Computed values

rutile GeO2 [P42/mnm], Al on Ge's site next to N on O's site, charge +1, spin 1/2, about C1 symmetry, nucleus: Ge with 5 O at 1.84 to 1.92 Å and 1 N at 1.94 Å, 1.94 Å from the atom with the most spin | PBEsol on HSE06 geometries (remark: this charge is never the stable one; the sign means little, as η is near 1) | germanium-73 quadrupole coupling constant (QCC): -23.3 MHz